DFT results

Crystal  Symmetry  System  Method  Remark  Theoretical band gap [eV]
Pt3AgCu8  -  (001) film, about 13 Å thick ({111} on the underlying cubic axes), with Co for the outermost Cu  HISS  -  0.00
BaAu2SiSe4  I222  -  PBEsol  -  0.49
TiTaZnC (titanium tantalum zinc carbide)  -  (11-20)-oriented slab, around 9 Å in thickness, indices relative to the ordered structure's axes  HSE06  -  0.00
MnPd3Pt2 intermetallic  #5  -  LDA (VWN)  not the ground state  0.00
MgHfZn intermetallic  -  (100)-oriented slab, thickness ≈ 8 Å, Ca substituted for the outermost Mg  HSE12s  -  0.00
ScPd2Cu intermetallic  #139  -  HSEsol  -  0.00
VW3Cr4 intermetallic  #123  (1 1 0) slab, 10.5 Å thick film  HSE06  -  0.00
Ti5Ru6Al  Immm  (001) surface, 19.3 Å film  HSE12s  -  0.00
Y3Au5 intermetallic  #189  (10-10) slab, 12.6 Å thick film  PBEsol  -  0.00
Co2ZrGe2 (cobalt zirconium germanide)  #139  (1 0 0) slab, 5.7 Å thick film  HSE06  -  0.00
ordered Hg0.2Zn0.8Se0.2Te0.8(11-20)  #160  8.6 Å thick film  HISS  -  2.50
Ca3Bi2Sb (calcium bismuth antimonide)  #193  -  HSE06  -  0.00